Task: estimate the DFT-PBEsol result for BaLaFeNbO$_6$ [I-4].
Answer: density of states within about 0.2 eV of the Fermi energy 0.343 states/eV per atom, electron spin polarization in an energy window around E$_F$ -100 % and maximum local spin moment 3.583 μ_B

Q: What does DFT-PBEsol give for Y$_3$NbO$_7$ [Cmcm] (+2.4% biaxial strain in the (001) plane, other dimensions held)?
A: The hole conductivity effective mass (directional harmonic mean) is 1.903 m0, the elastic strain energy is 14.90 meV atom⁻¹ and the mean biaxial stress (tension positive) is 7.293 GPa.

Task: estimate the HSEsol result for Ru$_5$NiCu$_4$ [P3m1].
Answer: density of states within about 0.2 eV of the Fermi energy 0.427 states/eV per atom and electron spin polarization in an energy window around E$_F$ -16.15 %

Task: estimate the SevenNet-l3i5 (machine-learned potential) result for Ba$_2$AgAl$_2$O$_6$ [C2/m] (remark: without LO-TO splitting).
Answer: highest phonon wavenumber at q = 0 (without LO–TO splitting) 778 cm^-1